When ThPbI5Br in Cc is calculated with PBEsol, the highest zone-centre vibration of the computed cell is 180.2 cm⁻¹, the energy of mixing from ThPbI6 and ThPbBr6 in the P-31c structure is 2.239 meV/atom and the hole mass (harmonic mean over directions) is 0.500 m_e.

When ordered CaAl0.5Ga1.5B2O7 in R3 is calculated with MACE-MPA-0 (machine-learned potential), the highest zone-centre vibration of the computed cell is 1224 cm⁻¹ and the energy of mixing from CaAl2B2O7 and CaGa2B2O7 in the R-3c structure is -0.823 meV/atom.

When Ca2La2Ir8As5P3 in Imm2 is calculated with PET-OMat-S (machine-learned potential), the highest zone-centre vibration of the computed cell is 343.3 cm⁻¹.

When BaPb3SeS3 in I4/mmm is calculated with SevenNet-0 (machine-learned potential), the highest zone-centre vibration of the computed cell is 199.4 cm⁻¹.

When ordered Ba0.25Sr0.75O2 in Immm is calculated with SevenNet-l3i5+D3(BJ) (machine-learned potential), the highest zone-centre vibration of the computed cell is 912.3 cm⁻¹.

We ran PET-OMat-S (machine-learned potential) on Zr3Ir in Pm-3n and found that its highest zone-centre vibration of the computed cell is 249.9 cm⁻¹.

We ran MACE-MPA-0 (machine-learned potential) on Pb4CdTe3S2 in Imm2 and found that its highest zone-centre vibration of the computed cell is 204.0 cm⁻¹.

We ran r2SCAN on CsUO3Br in P21/m and found that its highest zone-centre vibration of the computed cell is 839.9 cm⁻¹.

We ran PET-MAD-S 1.6+D3(BJ) (machine-learned potential) on Sn3Cd2S5 in C2/m and found that its highest zone-centre vibration of the computed cell is 235.6 cm⁻¹.

We ran MACE-MPA-0 (machine-learned potential) on La2YScO6 in P21/c and found that its highest zone-centre vibration of the computed cell is 598.6 cm⁻¹ and its energy of mixing from LaScO3 and LaYO3 in the Pnma structure is 11.44 meV/atom.

We ran MACE-MPA-0 (machine-learned potential) on Ca2Co2CuO5 in Amm2 and found that its highest zone-centre vibration of the computed cell is 495.4 cm⁻¹.

When BaCaRh6Ge4 in P6/mmm is calculated with PET-OMAD-S (machine-learned potential), the highest zone-centre vibration of the computed cell is 388.9 cm⁻¹.